DFT results

With rev-vdW-DF2, we obtain for cyclo[CH2CH2CH2CH2CH2CH2CHCH]* to cyclo[CH2CH2CH2CHCH2CH2CHCH]* + H* over Al-terminated θ-CuAl2(001) (remark: this method missed its lab check) an activation energy from the adsorbed reactant of 1.88 eV and a saddle-point energy with respect to the gaseous reactant of 0.68 eV.